We ran rev-vdW-DF2 on Ni(100) (FM state) with Ag on one Ni site 3.4 Å deep and found that its height of Ag above the clean surface's top atoms is -3.39 Å, its displacement of Ag from the lattice site is 0.06 Å, its distance from Ag to the nearest Ni is 2.52 Å, its Bader charge of Ag is -0.16 e, its change in the slab's magnetic moment is -0.8 μB and its largest displacement of a host atom is 0.14 Å.
When Mo at an interstitial site in GaAs (gallium arsenide) (in its lowest form at each charge) is calculated with HSE, the relaxation volume (charge 0) is 6.2 Å³, the slope of the formation energy with tensile biaxial strain in the (001) plane (charge 0) is -32 meV/% and the slope of the formation energy with tensile strain under uniaxial stress along [110] (charge 0) is -16 meV/%.
When an O atom (bonded to 3 In and 1 Zn; to 2 In and 2 Zn without the defect; 1.91 Å from the defect) at an O vacancy holding two H (charge 0; as two H on metals; the missing O was bonded to 1 In and 3 Zn; nearest metals Zn at 1.8 Å, In at 1.8 Å, Zn at 2.2 Å, Zn at 2.7 Å and In at 3.2 Å) in amorphous In-Zn-O with In:Zn = 1:2 is calculated with r²SCAN (remark: such values missed their lab check; a learned potential made the glass; the sign means little, as η is near 1), the quadrupole coupling C_Q of ¹⁷O is -2.40 MHz and the field-gradient asymmetry η is 0.91.
We ran RPBE on r2SCAN+rVV10 geometries on a shorted capacitor of polar (Pca21) ZrO2 (001) on Ti-ended TiN(111) and under Mo(110) (8 cation planes thick, rock-salt TiN and bcc Mo strained to fit the film, abrupt single-domain model, polarization counted from cubic fluorite) (remark: not checked against measurements; a band edge is near the Fermi level in r2SCAN+rVV10, so carriers may spill into the film; electrons in the film probably pin an interface's barrier) and found that its difference between the polarities in the two interfaces' mean electron barrier (polarized up minus down) is 0.37 eV.
We ran HSE06 ΔSCF on r2SCAN geometries on a Ga atom (with a share of the trapped electrons; neighbours O at 1.88, 1.98 and 2.03 Å; nearest metal Ga at 2.43 Å; 1.42 Å from the defect) at an O vacancy (charge 0; the missing O was bonded to 2 Ga and 1 Zn; nearest metals Ga at 1.4 Å, Ga at 1.7 Å, Zn at 2.3 Å, Ga at 3.1 Å and Ga at 3.1 Å) in amorphous Ga-Zn-O with Ga:Zn = 2:1 (remark: not checked against measurements; a learned potential made the glass) and found that its core-level Ga 2p binding-energy shift (relative to its element's mean in the defect-free film) is -0.01 eV.
When an ordered alloy with gallium at a site fraction x = 1/16 on the copper sublattice of Cu (copper) (Fm-3m) (neutral Cu15Ga cell of symmetry Im-3m, in tension along [110], other stresses relaxed) is calculated with r²SCAN, the transverse strain (perpendicular to the load and to [001], at 8.1% tensile strain) is 2.1 %, the transverse strain (perpendicular to the load and to [001], at 8.8% tensile strain) is 2.3 % and the transverse strain (perpendicular to the load and to [001], at 10% tensile strain) is 3.0 %.
We ran r2SCAN+rVV10 on r2SCAN geometries on interstitial Ag in amorphous Ga2O3 (charge +2, Fermi level at mid-gap, mean over cells' lowest sites) (remark: not checked against measurements; a learned potential made the glass) and found that its solution energy (against bulk Ag) is 0.75 eV and its solution energy (against a free Ag atom) is -2.42 eV.
When Ga-site Ca next to Ga-site In in β-gallium oxide (charge +1, spin 1, on the Ga site with 6 O at a mean 2.00 Å and the Ga site with 6 O at a mean 2.00 Å, about C1 symmetry, nucleus: In with 6 O at 2.07 to 2.22 Å, part of the defect, 3.76 Å from the atom with the most spin) is calculated with DD-PBE0 on HSE06 geometries (remark: the isotropic part lacks core polarization), the isotropic ¹¹⁵In hyperfine coupling a is -1.45 MHz and the axial ¹¹⁵In hyperfine coupling b (A∥ = a + 2b) is 0.22 MHz.
We ran TASK on r2SCAN geometries on the P6₃mc phase of ZnO with 1.39% of its zinc atoms replaced by thallium (5.9×10²⁰ cm⁻³) (periodic array of neutral dopants, at the undoped r2SCAN lattice, no spin-orbit coupling) (remark: not checked against measurements; its carriers are neither clearly free nor bound) and found that its calculated mean energy of the majority-spin impurity band in the gap (above the valence band edge) is 1.58 eV, its calculated bottom of the majority-spin impurity band in the gap (above the valence band edge) is 1.36 eV, its calculated top of the majority-spin impurity band in the gap (above the valence band edge) is 1.64 eV, its filling of the majority-spin impurity band in the gap is 99 %, its share on Tl of the majority-spin impurity band in the gap is 33 % and its share on Tl's neighbors of the majority-spin impurity band in the gap is 45 %.
When a single Ru adatom at a close-packed step on the Nb(110) surface is calculated with GGA-PBEsol (remark: the same calculation in r2SCAN+rVV10 missed its lab check on barriers; the adatom is metastable, as it's lower once it enters or rearranges the surface), the hopping barrier on the upper terrace is 0.448 eV, the hopping barrier along the step's foot is 0.451 eV, the barrier for descending the step by a hop, from its upper edge is 1.534 eV, the Ehrlich-Schwoebel barrier by a hop (descent saddle less terrace saddle) is 1.052 eV, the barrier for descending the step by exchange, from its upper edge is 0.392 eV and the Ehrlich-Schwoebel barrier by exchange (descent saddle less terrace saddle) is -0.089 eV.
We ran HSE on Ce on Si's site in ZrSiO4 (I41/amd) (remark: less sure for a partly filled d or f shell; a charge may not be stable; the carriers may be the host's own; the host's gap may be too narrow; not checked against measurements) and found that its transition level above valence band (-1/-2) is 6.33 eV, its transition level below conduction band (-1/-2) is 0.12 eV, its transition level above valence band (-2/-3) is 6.44 eV and its transition level below conduction band (-2/-3) is 0.02 eV.
When gaseous Mg(OH)(dmap) (name: (1-dimethylamino-2-propoxo)(hydroxo)magnesium) is calculated with r2SCAN-D4//ωB97X-D3(BJ) (remark: not checked against measurements; the ion is at best metastable; a dipole-bound anion wouldn't show in this basis), the adiabatic electron affinity is 0.04 eV.